## Mg2Pt9Sn (space group P4/mmm), neutral V_Pt defect (site 3 of 4), 24-atom supercell, referenced to the pure elements
LDA results
remark: doubtful: it includes the strain energy of another functional's geometry
formation energy: 2.36 eV

## Cd5Hg2Se7 (space group P1), neutral V_Cd defect (site 2 of 5), 28-atom supercell, referenced to the pure elements
SevenNet-0 (machine-learned potential) results
formation energy: 2.34 eV

## Y2CS (space group R-3m), neutral S_i defect, 28-atom supercell, referenced to the pure elements
r²SCAN+D3(BJ)-ATM+SOC results
formation energy: 1.21 eV

## NbRhCu4 (space group F-43m), neutral V_Cu defect, 24-atom supercell, referenced to the pure elements
SG4 results
remark: doubtful: it includes the strain energy of another functional's geometry
formation energy: 1.12 eV

## Ca3AuIn3Ge2 (space group P31m), neutral Au_In defect, 27-atom supercell, referenced to the pure elements
PBEsol results
formation energy: -0.17 eV

## Ca3Mg4Ge4 (space group C2/m), neutral V_Mg defect, 33-atom supercell, referenced to the pure elements
HSE06 results
remark: doubtful: it includes the strain energy of another functional's geometry
formation energy: 1.24 eV

## InGa2PAs2 (space group Cm), neutral V_Ga defect (next to 2 As and 2 P), 36-atom supercell, referenced to the pure elements
vdW-DF2 results
remark: doubtful: it includes the strain energy of another functional's geometry
formation energy: 2.34 eV

## CrNi3Te4 (space group P-43m), neutral Ni_Cr defect, 32-atom supercell, referenced to the pure elements
PBEsol results
formation energy: 0.01 eV

## LiSc2RuO6 (space group P21/c), neutral Li_Ru defect, 40-atom supercell, referenced to the pure elements
r2SCAN results
remark: not the ground state
formation energy: 4.27 eV

## Ba2Mg6Ge3 (space group P31m), neutral V_Ba defect, 33-atom supercell, referenced to the pure elements
r²SCAN-L results
remark: doubtful: it includes the strain energy of another functional's geometry
formation energy: 2.88 eV

## Al2BAs3 (space group I-4m2), neutral As_B defect, 30-atom supercell, referenced to the pure elements
LDA results
remark: doubtful: it includes the strain energy of another functional's geometry
formation energy: -0.47 eV

## Pd15AuIn4 (space group P4/mmm), neutral In_Pd defect (site 1 of 6), 40-atom supercell, referenced to the pure elements
r2SCAN results
remark: doubtful
formation energy: -1.56 eV